Simulation summary

Bi substituting for Sb (BiSb) in cuprostibite (Cu₂Sb) (1 out of 8) was studied in PBEsol, where its average DOS within approximately ±0.4 eV of the Fermi level equals 0.285 states/eV per atom.
Al₅InSbAs₄P in #8 was studied in PBEsol, where its hole effective mass (harmonic mean over directions) equals 0.238 mₑ, its G_VRH equals 34.99 GPa, its Young's modulus E in the Hill approximation equals 89.51 GPa, its frequency of the highest optical mode at Γ in the computed cell equals 387.2 cm^-1, its mixing energy relative to In₆SbAs₄P and Al₆SbAs₄P in the Cm structure equals 8.195 meV atom⁻¹ and its Hill-averaged Poisson ratio equals 0.279.
Ag substituting for Ru (AgRu) (site 2 of 3) in Ru₅Ir in #187 (20% Ag-doped) was studied in AM05 (remark: doubtful: the average over energy may be far from the value at the Fermi level itself, and can even change the other way), where its average DOS within approximately ±0.4 eV of the Fermi level equals 0.906 states/eV per atom.
Within RPBE, BaPbLaPO₆ in #216 is found to have a frequency of the highest optical mode at Γ in the computed cell of 725.3 cm^-1.
KRbAl₂Ge₂O₈ in #143 was studied in revPBE+D3(BJ), where its calculated band gap equals 3.93 eV.
Sb substituting for Si in MnP-type PdSi in Pnma (1 in 16) was studied in LDA (remark: doubtful: it includes the strain energy of another functional's geometry), where its substitutional energy equals 1.21 eV.
The (110) surface of Ta in Im-3m (18.6 Å film) was studied in WC (remark: doubtful: it includes the strain energy of another functional's geometry), where its surface energy per unit area equals 2.55 J/m^2. Measurements on Ta (Im-3m) find a mean surface energy of 2.5 J/m² (at the melting point).
Within HSE06, Mg3P2 in Pn-3m is found to have a calculated widest gap in the density of states around EF of 1.747 eV and a calculated gap between the highest occupied and lowest unoccupied levels of 1.747 eV. In experiments on Mg3P2 (Ia-3), the band gap is 1.6 eV (approximate value).
Pd₃Pt₂NiGe₃ in #6 was studied in PBEsol, where its volume per atom equals 14.4 Å3/atom.
Within PBEsol, Cu2Sb-type MnAlGe (100) (film 7.7 angstroms in thickness) is found to have a net spin moment of 0.76 Bohr magnetons per atom.
InAlO₃ in #155 was studied in MACE-MPA-0 (machine-learned potential), where its G_VRH equals 86.39 GPa, its Young's modulus E in the Hill approximation equals 224.4 GPa, its C11 equals 331.7 GPa, its C12 equals 156.4 GPa, its C13 equals 109.3 GPa and its C33 equals 277.4 GPa.
A two-dimensional structure of GaNbS₂Se₂ in #6 (N = 2 layers) was studied in r2SCAN+D3(BJ) (remark: doubtful), where its ionization potential (IP) equals 5.46 eV.